First-principles data

formula & case & theory & remark & Ti 2p chemical shift relative to the same atom in the absence of the defect [eV] \\
\hline
TiN(001)/a-HfO2/TiN(001) (+5.2 O/nm²) & Ti atom (bonded to 5 O at 1.86 to 2.17 Å and 1 N at 2.24 Å; 4.7 Å from the defect's centre; 2.2 Å into the amorphous HfO2 from the electrode's outer plane) at F on N's site (in the electrode's outer plane) in a stack & r2SCAN ΔSCF & atoms' shifts narrowly missed their lab check; one small model of the interface; the stack has a lower, rebuilt form; includes a wider rearrangement of the stack; atoms move off their sites; a final state screened by an electron from the metal, up to 1 eV under the poorly screened one & 0.47 \\